Computed values

crystal	space group	theory	volume-specific absorption cross-section σ_abs/V of a small sphere in H₂O (400–700 nm) [μm²/μm³]	volume-specific absorption cross-section σ_abs/V of a small sphere in H₂O (700–1350 nm) [μm²/μm³]
La2AgAl3 intermetallic	P63/mmc, hexagonal	r2SCAN meta-GGA	14	4.4
La3Pt2Ga4 intermetallic	C2/m, monoclinic	r2SCAN meta-GGA	17	4.5
Nd3S4	I-43d	r2SCAN meta-GGA	5.7	12
CaLaPt2 intermetallic	Fm-3m, cubic	r2SCAN meta-GGA	19	8.2
Au6Zn2Al intermetallic	C2/m, monoclinic	r2SCAN meta-GGA	18	2.8
Y5PTe4	I4/mmm	r2SCAN+rVV10	13	17
CHfSbZr	P-6m2, hexagonal	r2SCAN meta-GGA	17	5.6
HfTiCoIr intermetallic	F-43m, cubic	r2SCAN meta-GGA	9.9	6.0
Ti2AuZn	P4/mmm	r2SCAN meta-GGA	16	7.3
Ti4NbMn intermetallic	C2/m, monoclinic	r2SCAN meta-GGA	11	4.1
calcium zirconium tantalum nitride (Ca2ZrTaN4)	P2/m, monoclinic	r2SCAN meta-GGA	4.1	26
K2NiF4-type AgCs2F4	I4/mmm, tetragonal	r2SCAN meta-GGA	1.0	16